Simulation summary

* Ni2 Sb1 Te1(0001) surface (space group P-6m2), nonmagnetic calculation: r²SCAN electron work function 4.88 eV
* Ti4MnAl3 (space group P4/mmm), double counting: fixed, bands: pbesol, kelvin: 600: PBEsol+DMFT at 600 K with a fixed double counting percentage of magnetic-ion-derived states at the poorer edge of the DMFT gap E_g, reported as 0 if E_g is zero or set by a wide band 0.00 %
* Ca1 Ru1 Sb2 Te6 (space group Pm): r²SCAN ΔH_f -0.37 eV/atom
* half-Heusler TiPtSb: r2SCAN+rVV10 theoretical density 10.09 g/cc, cohesive energy 5.33 eV/atom, electronic DOS g(E_F) 0.94 per eV per atom
* Al1 C1 (space group R-3m): r2SCAN+rVV10 ΔH_f -0.09 eV/atom
* Ga1 Pd1 S3 (space group Pnma): r2SCAN+rVV10 calculated band-gap energy 0.52 eV
* As3 Ca6 Fe4 La4 N12 Nb4 P1 S2 (space group Amm2): GGA-PBEsol bulk modulus 111 GPa
* defect chalcopyrite ZnGa2Se4(101) surface (space group I-4): r²SCAN specific surface energy 0.48 J/m^2